Computed values

| Crystal | Symmetry | Case | Theory | Remark | A(¹¹B) principal value (smallest in magnitude) [MHz] | Intermediate-magnitude principal value of the ¹¹B hyperfine tensor [MHz] | Boron-11 HFC principal value (largest in magnitude) [MHz] | Core spin-polarisation contribution to the ¹¹B Fermi contact term [MHz] |
|---|---|---|---|---|---|---|---|---|
| BN | F-43m | Ti_B center, charge 0, spin 1/2, about D2d symmetry, nucleus: B with 4 N at 1.55 to 1.57 Å, 4.44 Å from the atom with the most spin, mean of 8 alike | HSE06 | in a test radical the isotropic part was over 25% off the all-electron value | 0.03 | 0.09 | 0.88 | 0.01 |